Simulation summary

| compound | symmetry | case | theory | remark | net spin on all the H atoms [electrons] | net spin on all the Hf atoms [electrons] | net spin on all the O atoms [electrons] | net spin on all the Ta atoms [electrons] |
|---|---|---|---|---|---|---|---|---|
| HfO2 | Pca21 | tantalum incorporated on the hafnium sublattice adjacent to hydrogen in an interstitial position, spin-1/2 center with charge -1 and roughly C1 symmetry | PBEsol on HSE06 geometries | the electron may be partly the host's own | 0.05 | 0.12 | 0.26 | 0.57 |